Computed values

Q: What does r²SCAN+DMFT at 600 K give for SrCu3Hf4O12 (Im-3) (double counting: following, bands: r2scan, kelvin: 600)?
A: The proportion of states on the magnetic ions at the poorer edge of the DMFT band gap, defined as 0 if the gap is absent or set by a broad band is 38 %.

Q: What does r²SCAN+DMFT at 600 K with a fixed double counting give for CoCu2SiO5 (C2/m) (double counting: fixed, bands: r2scan, kelvin: 600)?
A: The proportion of states on the magnetic ions at the poorer edge of the DMFT band gap, defined as 0 if the gap is absent or set by a broad band is 40 %.